Mn3WO6 in R-3, #148, neutral interstitial Mn (Mn_i), 40-atom cell, from the pure elements by HSE (remark: not the ground state) → formation energy 2.1 eV